Computed values

Q: What does DD-r²SCAN give for a substitutional S impurity at the O site next to an O vacancy in monoclinic hafnium oxide in #14 (first O site 3-coordinate by Hf, mean 2.08 Å, second O site 3-coordinate by Hf, mean 2.08 Å, spin-only moments 0 μB (charge +2) and 1 μB (charge +1), charge +1 in a higher-lying local minimum) (remark: it has rearranged away from the named sites; such values missed their lab check)?
A: The emission FWHM at 0 K for electron capture in charge state +2 is 0.42 eV.

Task: estimate the DD-r²SCAN result for Au at a substitutional site next to Ge at a substitutional site in diamond cubic silicon in #227 (total spin moment of 2 μB in the +1 charge state and 3 μB in the 0 charge state) (remark: the spin is unsure; such values missed their lab check).
Answer: emission FWHM at 0 K for electron capture in charge state +1 0.10 eV

Q: What does HSE06 give for a substitutional S impurity at the C site next to a Si vacancy in 4H-silicon carbide (hk configuration, Si(h) and C(k) sites, total magnetic moment 1 μ_B for q = +1 and 2 μ_B for q = 0) (remark: the spin is unsure; may be a broken-symmetry spin state; such values missed their lab check)?
A: The emission FWHM at 0 K for electron capture in charge state +1 is 0.30 eV and the FWHM at 0 K of the luminescence from hole capture by a centre of charge 0 is 0.39 eV.

Q: What does HSE06 give for Mo at an interstitial site in alpha-alumina in #167 (total spin moment of 1 μB in the +5 charge state and 2 μB in the +4 charge state) (remark: the same atoms are lower as another defect; an unsure charge correction; such values missed their lab check)?
A: The emission FWHM at 0 K for electron capture in charge state +5 is 0.74 eV.